compound & symmetry & system & measured & method & remark & result \\
\hline
Bi2NdO4Br & P4/mmm, No. 123 & - & - & r²SCAN & - & √⟨u²⟩ per Cartesian component for Nd at 298 K 0.078 Å; √⟨u²⟩ per Cartesian component for Bi at 298 K 0.079 Å; √⟨u²⟩ per Cartesian component for O at 298 K 0.087 Å; √⟨u²⟩ per Cartesian component for Br at 298 K 0.128 Å \\
K6InTe4Cl & P63mc & - & - & r²SCAN+rVV10 & - & vibrational contribution to the free energy at 50 K 16 meV/atom; vibrational contribution to the free energy at 100 K 8 meV/atom; vibrational contribution to the free energy at 200 K -23 meV/atom; vibrational contribution to the free energy at 298 K -66 meV/atom; vibrational contribution to the free energy at 600 K -243 meV/atom; vibrational contribution to the free energy at 1000 K -537 meV/atom \\
Ruddlesden-Popper strontium orthotitanate & I4/mmm, No. 139 & Sr 3d5/2 core level & - & HSE & - & binding energy relative to the valence band maximum 129.42 eV \\
hcp Re & P63/mmc & - & resistivity 17.5 μΩ cm (single crystal, in the basal plane, 275 K), resistivity 17.63 μΩ cm (hcp, single crystal, along c, 300 K) & r²SCAN & - & electrical resistivity along the a axis at 300 K 17 μΩ-cm; ρc(300 K) 12 μΩ-cm \\
SbB3O6 & C2, No. 5 & - & - & r²SCAN & - & CBM shift per unit temperature at 300 K excluding lattice expansion -0.57 meV/K; fixed-lattice zero-point renormalisation of the conduction band edge -270 meV; CBM renormalization at 300 K without thermal expansion -383 meV \\
Ni2In-type calcium fluoride & P63/mmc, No. 194 & - & CaF2 (fluorite, Fm-3m): zone-centre LO phonon 463 cm⁻¹ (298 K) & r²SCAN & has imaginary modes & min. phonon freq. (imag. as negative) -194 cm^-1; phonon cut-off frequency ν_max 542 cm^-1; highest LO phonon frequency at Γ 542 cm^-1 \\
VCdO3Cl & Pnma, No. 62 & - & - & r²SCAN & - & phonon cut-off frequency ν_max 1055 cm^-1; highest LO phonon frequency at Γ 1055 cm^-1; mean phonon frequency 327 cm^-1; Debye temperature from the first moment of the phonon density of states 627 K; width of the largest phonon bandgap 70 cm^-1; zero-point energy (ZPE) 60.8 meV/atom \\
kesterite copper zinc silicon selenide & - & - & - & r²SCAN with spin–orbit coupling & The undoped crystal's own electrons and holes change the coefficient by 10 μV/K or more up to 10¹⁸ per cm³ at 900 K, and the second set's often at heavier doping and lower temperature too. Those values hang on the gap, and on giving electrons and holes the same relaxation time. r2SCAN usually makes a gap too narrow. HSE06 gives these bands a gap of 1.87 eV & intrinsic carrier conc. (T = 600 K) 6.2e+14 cm^-3; intrinsic carrier conc. (T = 900 K) 5.1e+16 cm^-3 \\